Simulation summary

Formula, Space group, System, Theory, Result, experiment
Cd3AsI3, Cm, -, r2SCAN meta-GGA, density ρ 4.93 g/cm3; energy relative to competing phases 13 meV atom⁻¹; cohesion energy 1.94 eV/atom, -
KNaO, Fddd, -, r2SCAN meta-GGA, density ρ 2.43 g/cm3; energy relative to competing phases 55 meV atom⁻¹; cohesion energy 2.80 eV/atom, -
RaHfN2, P4/nmm, -, r2SCAN meta-GGA, density ρ 9.58 g/cm3; energy relative to competing phases -124 meV atom⁻¹; cohesion energy 5.81 eV/atom, -
V2LiNaO6, C2, without spin polarization, r2SCAN meta-GGA, density ρ 2.88 g/cm3; cohesion energy 5.41 eV/atom, -
Al2SiCN2, Cmc2_1, -, r2SCAN meta-GGA, density ρ 3.25 g/cm3; energy relative to competing phases 39 meV atom⁻¹; cohesion energy 5.99 eV/atom, -
Cr5O8, F-43m, -, r2SCAN meta-GGA, density ρ 4.64 g/cm3; energy relative to competing phases 153 meV atom⁻¹; cohesion energy 5.31 eV/atom, -
Ir2Te3, Pbcn, -, r2SCAN+rVV10, density ρ 11.46 g/cm3; energy relative to competing phases 43 meV atom⁻¹; cohesion energy 4.80 eV/atom; density of states at the Fermi energy 0.07 per eV per atom, -
V2CN, R3m, -, r2SCAN meta-GGA, density ρ 6.04 g/cm3; energy relative to competing phases 104 meV atom⁻¹; cohesion energy 6.31 eV/atom; density of states at the Fermi energy 0.44 per eV per atom, -
TaTiC2, R-3m, -, r2SCAN meta-GGA, density ρ 9.86 g/cm3; cohesion energy 7.86 eV/atom; density of states at the Fermi energy 0.28 per eV per atom, -
Ca3AlAs3, Pnma, -, r2SCAN+rVV10, density ρ 3.64 g/cm3; energy relative to competing phases -28 meV atom⁻¹; cohesion energy 4.07 eV/atom, -
In2Eu, Cmmm, -, DFT (PBE), density ρ 7.52 g/cm3; energy relative to competing phases 103 meV atom⁻¹; cohesion energy 2.59 eV/atom; density of states at the Fermi energy 0.83 per eV per atom, -
LaCaNaSb2, P2_1/m, -, r2SCAN meta-GGA, density ρ 4.33 g/cm3; cohesion energy 3.56 eV/atom, -
Rb5NaC36F6, Pm, no spin, r2SCAN+rVV10, density ρ 2.87 g/cm3; cohesion energy 6.70 eV/atom, -
GeS2, P4_2/nmc, -, DFT (PBE), density ρ 2.83 g/cm3; energy relative to competing phases 55 meV atom⁻¹; cohesion energy 3.57 eV/atom, GeS2 (phase not stated): cohesive energy 3.63 eV per atom (heats of formation); GeS2 (β (low-temperature form)): density 2.99 g/cm³
SnCu2S4, I-4, -, r2SCAN meta-GGA, density ρ 4.25 g/cm3; cohesion energy 3.54 eV/atom; density of states at the Fermi energy 0.842 per eV per atom, -
rock-salt LaO, Fm-3m, -, DFT (PBE), density ρ 7.48 g/cm3; energy relative to competing phases 29 meV atom⁻¹; cohesion energy 6.50 eV/atom; density of states at the Fermi energy 0.55 per eV per atom, -
Cu3Pt2K, P6/mmm, -, r2SCAN meta-GGA, density ρ 10.12 g/cm3; cohesion energy 3.96 eV/atom; density of states at the Fermi energy 0.67 per eV per atom, -
ThCoC, P42/mmc, -, r2SCAN meta-GGA, density ρ 10.10 g/cm3; cohesion energy 6.40 eV/atom; density of states at the Fermi energy 0.428 per eV per atom, -
RuLaGe, P4/nmm, -, r2SCAN meta-GGA, density ρ 7.80 g/cm3; energy relative to competing phases -23 meV atom⁻¹; cohesion energy 5.45 eV/atom; density of states at the Fermi energy 0.81 per eV per atom, -
2H-NiBaO3, P6_3/mmc, -, r2SCAN+U, density ρ 6.13 g/cm3, -
MnLiF4, C2/m, -, r2SCAN meta-GGA, density ρ 3.55 g/cm3; energy relative to competing phases 7 meV atom⁻¹; cohesion energy 4.36 eV/atom, -
ThSe2O6, C2/m, -, r2SCAN+rVV10, density ρ 4.60 g/cm3; energy relative to competing phases 91 meV atom⁻¹; cohesion energy 5.13 eV/atom, -
Zn2LiNaN2, P-4m2, -, r2SCAN meta-GGA, density ρ 4.79 g/cm3; cohesion energy 2.61 eV/atom, -
ULi4O5, I4/m, without spin polarization, r2SCAN meta-GGA, density ρ 5.78 g/cm3; cohesion energy 5.31 eV/atom, -
Al3Cr4Y2C3, C2/m, -, r2SCAN meta-GGA, density ρ 5.04 g/cm3; energy relative to competing phases -31 meV atom⁻¹; cohesion energy 5.00 eV/atom; density of states at the Fermi energy 0.38 per eV per atom, -
AlCaB3O7, Cmme, -, r2SCAN meta-GGA, density ρ 3.45 g/cm3; energy relative to competing phases -5 meV atom⁻¹; cohesion energy 6.63 eV/atom, "density 3.37 g/cm³ (johachidolite, measured specific gravity)"
HgCuBa2O4, P4/mmm, -, r2SCAN meta-GGA, density ρ 6.88 g/cm3; energy relative to competing phases -6 meV atom⁻¹; cohesion energy 4.30 eV/atom, -
half-Heusler SnPdZr, -, -, r2SCAN+rVV10, density ρ 8.26 g/cm3; energy relative to competing phases -142 meV atom⁻¹; cohesion energy 5.50 eV/atom, "density 8.32 g/cm³ (AgAsMg type, powder, X-ray density)"
EuIrSi3, I4mm, -, r2SCAN meta-GGA, density ρ 8.08 g/cm3; energy relative to competing phases -49 meV atom⁻¹; cohesion energy 5.43 eV/atom; density of states at the Fermi energy 0.50 per eV per atom, -
FeZr2Sc, Cmcm, -, DFT-LDA, density ρ 6.31 g/cm3; density of states at the Fermi energy 1.10 per eV per atom, -
ZrNi4Al8, I4/mmm, -, r2SCAN meta-GGA, density ρ 5.04 g/cm3; energy relative to competing phases 24 meV atom⁻¹; cohesion energy 4.69 eV/atom; density of states at the Fermi energy 0.46 per eV per atom, -
AgAuCd2, Fm-3m, -, r2SCAN meta-GGA, density ρ 11.75 g/cm3; energy relative to competing phases 3 meV atom⁻¹; cohesion energy 2.27 eV/atom; density of states at the Fermi energy 0.24 per eV per atom, -